{"formula": "amorphous InGaZnO4 of low density (5.53 g/cm³)", "case": "O atom (bonded to 1 In and 2 Ga; 3.79 Å from the defect) at an O vacancy holding two H (charge +2; as one H on metal and a hydroxyl; the missing O was bonded to 2 In, 1 Ga and 1 Zn; nearest metals Ga at 1.7 Å, Zn at 2.0 Å, In at 2.6 Å, In at 2.9 Å and Ga at 3.1 Å)", "xc": "r2SCAN meta-GGA", "remark": "such values missed their lab check; a learned potential made the glass", "C_Q (e²qQ/h) of ¹⁷O [MHz]": 5.50, "quadrupole asymmetry parameter η": 0.78}